According to rev-vdW-DF2, Ge₃HfN₂Zr₄ (space group Fmmm) (remark: doubtful: it includes the strain energy of another functional's geometry) has a formation energy of -0.5 eV per atom.
According to PET-OMat-S (machine-learned potential), yttrium titanium boride (YTiB₄) (space group P6/mmm) has a formation energy of -0.8 eV per atom.
According to r2SCAN, HgZn3Te4 (space group R3m) has a formation energy of -0.5 eV per atom.
According to HSE06, palladium tin selenide (PdSnSe₂) (space group R3̄m) has a formation energy of -0.3 eV per atom.
At the PBEsol level, Zr₃Sc₂Zn intermetallic (space group P4/mmm) shows a formation energy of -0.1 eV per atom.
According to PET-MAD-S 1.6 (machine-learned potential), Sc4As3S (space group Cmmm) has a formation energy of -1.7 eV per atom.
According to HSE06, Rh₂AgZn₃ intermetallic (space group P4/mmm) has a formation energy of -0.4 eV per atom.
At the r2SCAN+D3(BJ) level, Mo₃PtS₇Te (space group P3m1) shows a formation energy of -0.6 eV per atom.
According to r2SCAN, thallium silicide (Tl₆Si₅) (space group R3̄c) has a formation energy of 0.5 eV per atom.
At the PBEsol level, Ag₉Au intermetallic (space group P4/mmm) shows a formation energy of 0.0 eV per atom.
According to r2SCAN+D3(BJ), titanium gold chloride (TiAuCl₆) (space group P1̄) has a formation energy of -1.2 eV per atom.
At the r2SCAN+SOC level, ordered Pb₂HgSe₂.₅Te₀.₅ (space group P3̄m1) shows a formation energy of -0.4 eV per atom.